Calculated properties

| Compound | Method | Remark | Result |
|---|---|---|---|
| rhodium(111)/gallium oxide (11−20) (corundum structure) | r2SCAN+rVV10 | this method failed a lab check: a work of adhesion's change between two substrates | W_sep 1.71 J/m²; Wad (capped at 2γ_metal) 1.71 J/m²; Young's contact angle 111 degrees |
| P63/mmc hafnium(0001)/P4/mmm iron platinum (101) interface | r2SCAN+rVV10 | - | W_sep 4.77 J/m²; minimum atom–atom distance between film and substrate 2.65 Å; contact potential difference Φ(Hf) − Φ(FePt) -0.10 eV |
| Fm-3m sodium fluoride (100)/F-43m ScAuSn(100) interface | r2SCAN+rVV10 | - | W_sep 0.67 J/m²; minimum atom–atom distance between film and substrate 2.15 Å; interfacial dipole shift -3.13 eV |
| P6/mmm titanium diboride (10-12)/C2/m lutetium pyrosilicate (110) interface | r2SCAN+rVV10 | this method failed a lab check: work of separation | W_sep 1.79 J/m² |
| P63mc beryllium oxide (10-10)/P-3m1 Ag2BaS2(10-11) interface | r2SCAN+rVV10 | - | W_sep 0.61 J/m²; minimum atom–atom distance between film and substrate 2.48 Å; interfacial dipole shift 0.37 eV |
| P-3m1 Ge2As2Te5(0001)/R-3m KPrTe2(0001) interface | r2SCAN+rVV10 | - | W_sep 0.22 J/m²; minimum atom–atom distance between film and substrate 3.35 Å; interfacial dipole shift 1.71 eV |
| P63/mmc Dy(10-11) on R-3c Ni3C(01-12) | r2SCAN+rVV10 | - | W_sep 4.39 J/m²; minimum atom–atom distance between film and substrate 2.49 Å; contact potential difference Φ(Dy) − Φ(Ni3C) -1.33 eV |
| P-31c Ti3O(10-10)/R-3 ZnPdF6(01-12) interface | r2SCAN+rVV10 | this method failed a lab check: work of separation | W_sep 8.77 J/m² |
| Fm-3m niobium nitride (100)/Pm-3m strontium titanate (100) interface | r2SCAN+rVV10 | this method failed a lab check: work of separation | W_sep 1.60 J/m² |
| C2/m Ni3Sn4(20-1)/R-3m thallium bismuth sulfide (0001) interface | r2SCAN+rVV10 | this method failed a lab check: work of separation | W_sep 0.64 J/m² |
| P42/mnm cobalt(II) fluoride (100)/R-3m KNdTe2(10-14) interface | r2SCAN+rVV10 | - | W_sep 0.83 J/m²; minimum atom–atom distance between film and substrate 2.37 Å; interfacial dipole shift 1.06 eV |
| R-3 barium hexafluorostannate (01-12)/P212121 ZnO2H2(001) interface | r2SCAN+rVV10 | - | W_sep 0.71 J/m²; minimum atom–atom distance between film and substrate 1.89 Å; interfacial dipole shift -0.17 eV |